Calculated properties

crystal  system  theory  remark  lg(k/s⁻¹) for the reaction starting from the adsorbed state, 250 °C
OH-terminated amorphous SiO2 (4.1 OH nm⁻²)  reaction O-H* + Ru(EtCp)(NC4H4) → O-Ru(NC4H4)* + EtCpH (Ru(EtCp)(NC4H4) = (ethylcyclopentadienyl)(pyrrolyl)ruthenium), supercell area 1.45 nm², p_gas = 10 Pa  transition-state theory on optB88-vdW//r2SCAN+rVV10  r2SCAN+rVV10 missed its lab check on sticking probabilities; a lower path may exist; one patch of a glass that a learned potential made; the adsorbed and transition states count from slightly different forms of the surface; the reference surface relaxed to a lower form; the slab has a lower form; with estimated vibrations  -3.8
OH-terminated amorphous HfO2 (6.7 OH nm⁻²)  reaction BuCCH → C6H9* + H* (by C-H scission; BuCCH = 1-hexyne), supercell area 1.19 nm², p_gas = 10 Pa  transition-state theory on rev-vdW-DF2//r2SCAN+rVV10  this method missed its lab check on sticking probabilities; one patch of a glass that a learned potential made; with estimated vibrations  0.0
Ru (0001), bare  reaction HfI4 → HfI3* + I* at a full inhibitor layer of butylphosphonic acid (bound by BuPO3H2 → PC4H10O3* + ½ H2; 5.7 per nm²), supercell area 1.57 nm², p_gas = 10 Pa  transition-state theory on rev-vdW-DF2//r2SCAN+rVV10  not checked against measurements; from a constrained structure, not a true saddle; the inhibitors move aside, over an unknown barrier; the reference layer relaxed to a lower form; with estimated vibrations  -53.8
non-crystalline Si3N4 with 4.3 surface NH2 and 4.3 surface NH per square nanometer  reaction N-H* + Ru(PhEt)(Et-chd) → N-Ru(Et-chd)(PhEt·H)* (Ru(PhEt)(Et-chd) = (1-ethyl-1,4-cyclohexadiene)(ethylbenzene)ruthenium), supercell area 1.16 nm², p_gas = 10 Pa  transition-state theory on HSE06-D3(BJ)//r2SCAN+rVV10  r2SCAN+rVV10 missed its lab check on sticking probabilities; a lower path may exist; crowded by its periodic images; its edge-sharing tetrahedra may be unusually reactive; one patch of a glass that a learned potential made; the adsorbed and transition states count from slightly different forms of the surface; the reference surface relaxed to a lower form; the slab has a lower form; with estimated vibrations  -7.7
OH-terminated amorphous Al2O3 (7.2 OH nm⁻²)  reaction O-H* + Si(nBu)(OH)3 → O-Si(nBu)(OH)2* + H2O (Si(nBu)(OH)3 = butyltrihydroxysilane), supercell area 1.11 nm², p_gas = 10 Pa  transition-state theory on HSE06-D3(BJ)//r2SCAN+rVV10  r2SCAN+rVV10 missed its lab check on sticking probabilities; a lower path may exist; one patch of a glass that a learned potential made; the saddle covers only part of the step; the slab has a lower form; with estimated vibrations  1.1